Computed values

a short-circuited V(111)/HfO2(111)/V(111) capacitor with the film in the ferroelectric Pca2_1 phase (6 cation planes thick, bcc V strained to fit the film, abrupt single-domain model, polarization counted from cubic fluorite, at the interface that the polarization points away from) was studied in r2SCAN+rVV10 (remark: not checked against measurements; an electrode reconstructed), where its interlayer spacing between the last cation layer of the film and the first electrode layer equals 2.38 Å, its out-of-plane buckling of the electrode's atomic layer adjacent to the film equals 0.30 Å, its areal charge density σ of the nearer electrode half from Bader analysis equals 3.15 e/nm², its Bader atomic charge averaged over the film's outermost O atoms equals -1.35 e and its maximum protrusion of film oxygen beyond the film's outermost cations equals 1.28 Å.
Within r2SCAN+rVV10, a shorted parallel-plate capacitor made of (0001)-oriented WZ AlN and (111)-oriented, titanium-terminated TiN electrodes (8 cation planes thick, rock-salt TiN strained to fit the film, abrupt single-domain model, with 1 N added for each outermost cation at its top interface, polarized toward the top interface, at the interface that the polarization points away from) (remark: not checked against measurements) is found to have an interlayer spacing between the last cation layer of the film and the first electrode layer of 2.63 Å, an out-of-plane buckling of the electrode's atomic layer adjacent to the film of 0.00 Å, an areal charge density σ of the nearer electrode half from Bader analysis of 5.23 e/nm², a Bader atomic charge averaged over the film's outermost N atoms of -2.26 e and a maximum protrusion of film nitrogen beyond the film's outermost cations of 0.59 Å.